Simulation summary

| crystal | space group | case | functional | remark | result |
|---|---|---|---|---|---|
| 4H-SiC | P63mc, #186 | B on the C site, 4H polytype, quasi-cubic (k) C site, charge -1, no free-carrier scattering, 1e20 defects/cm³, averaged over directions | PBEsol (partly with r2SCAN force constants) + T-matrix and Boltzmann transport | the same calculation in r2SCAN missed its lab check on dopants that give free carriers; the defect's scattering is probably a little low; the change in the bonds probably reaches beyond the atoms calculated | k_L (T = 200 K) 797 W/mK; k_L (T = 400 K) 251 W/mK; k_L (T = 600 K) 148 W/mK |
| Ga2O3 in the amorphous phase | - | O atom (bonded to 3 Ga at 1.84 to 1.90 Å), defect-free, quenched sample 3 | r2SCAN with semicore states | such values missed their lab check; a learned potential made the glass | ¹⁷O NMR quadrupolar coupling parameter C_Q 5.31 MHz |
| amorphous Ga-Zn-O with Ga:Zn = 5:1 | - | O atom (bonded to 2 Ga and 1 Zn; 3.19 Å from the defect) at interstitial H (charge -1; as a hydroxyl; nearest metals Ga at 2.3 Å, Zn at 2.4 Å, Ga at 2.5 Å, Ga at 2.6 Å and Ga at 2.7 Å) | HSE06 on r2SCAN geometries | such values missed their lab check; a learned potential made the glass; metals trap two of the electrons, and in HSE06 such forms are almost never as stable as charge +1; includes a lasting rearrangement of the glass | ¹⁷O NMR quadrupolar coupling parameter C_Q 4.52 MHz |
| monoclinic HfO2(010) slab contacted on both sides by TiN(001), with a surplus of 3.7 O atoms nm⁻² | - | Hf atom (bonded to 6 O at 1.99 to 2.21 Å; bonded to the added O; 3.1 Å into the monoclinic HfO2(010) from the electrode's outer plane) at interstitial O (1.7 Å into the monoclinic HfO2(010) from the electrode's outer plane) in a stack | r2SCAN ΔSCF | atoms' shifts narrowly missed their lab check; one small model of the interface; includes a wider rearrangement of the stack; a final state screened by an electron from the metal, up to 1 eV under the poorly screened one; the oxide's binding energies are probably too high | Hf 4f BE shift vs. HfF4(g) (solid from E_F, gas from E_vac) -8.68 eV |